Simulation summary

At the r2SCAN meta-GGA level, Ba2CrO3F (P4/nmm) shows a mean electron effective mass of 0.66 electron masses.
At the DFT (PBEsol) level, a (110) slab of AlGaPtSc (about 12 Å thick, orientation given in the ordered crystal's axes, with titanium in place of the outermost scandium) shows a density of states within about 0.2 eV of the Fermi level of 0.589 states/eV per atom.
According to HSE06+D3, O8Se3Te (Pm, #6) has a density of 4.543 g/cm³, a mean distance to the nearest neighbour of 1.704 Å, a lattice constant a of 4.520 Å, a lattice constant b of 5.117 Å, a β of the conventional cell of 90.49 ° and a mean distance from Se to its 3 nearest neighbours of 1.730 Å.
According to r2SCAN meta-GGA, Hg2SeTe3Zn2 (Pm, #6) has a calculated gap between filled and empty levels of 0.034 eV.
According to HSE06 hybrid DFT, a neutral missing Te atom (v_Te) in vacancy-ordered double perovskite rubidium hexaiodotellurate (P4/mnc, #128) (36-atom supercell, elemental reference states) (remark: doubtful: the cell, or its vacuum, may be too small for this result) has a formation energy of 2.5 eV.
At the PET-OMat-S (machine-learned potential) level, Ag4Ba3Sn2 (C2/m, #12) shows a lowest optical phonon at the zone centre (negative if imaginary) of 29.57 cm⁻¹.
According to r2SCAN meta-GGA, Cr3Mn2V3 (Pmmm, #47) has a lattice constant a of 4.031 Å, a lattice constant b of 4.054 Å and a lattice constant c of 5.714 Å.
According to r2SCAN meta-GGA, neutral interstitial K (K_i) in Au2KTe2Tl (P-3m1, #164) (24-atom supercell, elemental reference states) has a formation energy of 0.2 eV.